Calculated properties

compound; space group; method; remark; net magnetic moment μ [μB per atom]
AgCd₄InTe₂Se₄; C2, #5; r²SCAN+rVV10; -; 0.00
Nd₂GeO₄; C2/m, #12; DFT (r2SCAN); 4f moments left out; 0.00
Co-Ni compound Co₅Ni; P6̄2m, #189; DFT (r2SCAN); -; 1.58
Ti3VC4; R-3m; DFT (r2SCAN); -; 0.00